First-principles data

r2SCAN with HSE06 band edges gives V_O in Ca5Ge3O11 (space group P-1) (lattice site 2i, frac. coords [0.29, 0.99, 0.1]) (remark: further charges may be stable) a no-phonon line energy for electron trapping by the defect in charge state +1 of 2.65 eV, a reorganisation energy λ for electron capture by a centre of charge +1 of 1.29 eV, a mean energy of the phonons coupled to electron capture by a center of charge +1 of 55 meV, a lower bound to the Huang-Rhys S factor for electron capture at a centre in charge state +1 of 23.6, a classical energy barrier to non-radiative electron capture by the defect in charge state +1 of 0.36 eV and a free-to-bound emission peak (radiative electron capture, initial q = +1) of 1.36 eV.